Formula & Space group & Theory & Remark & Result & lab value \\
\hline
zinc-blende copper monobromide & - & PBE0 & - & ω_max(Γ) with LO-TO splitting 159 cm-1; longitudinal-optical (LO) phonon frequency at the Brillouin zone center 159 cm-1 & zone-centre LO phonon 165 cm⁻¹ (zincblende) \\
rock-salt strontium monosulfide & Fm3̄m & HSE06 & - & ω_max(Γ) with LO-TO splitting 288 cm-1; longitudinal-optical (LO) phonon frequency at the Brillouin zone center 288 cm-1 & zone-centre LO phonon 284 cm⁻¹ (NaCl type) \\
CuCrO₂ (copper(I) chromite) & R3̄m & PBE & - & ω_max(Γ) with LO-TO splitting 696 cm-1 & - \\
tetragonal bismuth(III) oxybromide & P4/nmm & HSE06 & - & ω_max(Γ) with LO-TO splitting 538 cm-1 & - \\
EuF₂ (europous fluoride) & Fm3̄m & optB86b-vdW & the same as without the splitting, since it is a metal in optB86b-vdW & ω_max(Γ) with LO-TO splitting 281 cm-1 & zone-centre LO phonon 347 cm⁻¹ (fluorite, 298 K) \\
Ca12Al14O33 & I-4 & r²SCAN0 & - & ω_max(Γ) with LO-TO splitting 959 cm-1 & - \\
Ta₄AlC₃ MAX phase & - & vdW-DF2 & the same as without the splitting, since it is a metal in vdW-DF2 & ω_max(Γ) with LO-TO splitting 652 cm-1 & - \\
BiTeI & P3m1 & HSE06+D3 & - & ω_max(Γ) with LO-TO splitting 164 cm-1 & - \\
AlB2-type magnesium diboride & - & HSE06+D3 & the same as without the splitting, since it is a metal in HSE06+D3 & ω_max(Γ) with LO-TO splitting 752 cm-1 & - \\
rock-salt MgS & Fm-3m & r2SCAN & - & ω_max(Γ) with LO-TO splitting 407 cm-1; longitudinal-optical (LO) phonon frequency at the Brillouin zone center 407 cm-1 & zone-centre LO phonon 430 cm⁻¹ (NaCl type) \\
Li₃NiCoMnO₆ & C2 & HSE06+D3 & - & ω_max(Γ) with LO-TO splitting 734 cm-1 & - \\
Ba₂CuTeO₆ & C2/m & HSE06+D3 & - & ω_max(Γ) with LO-TO splitting 782 cm-1 & - \\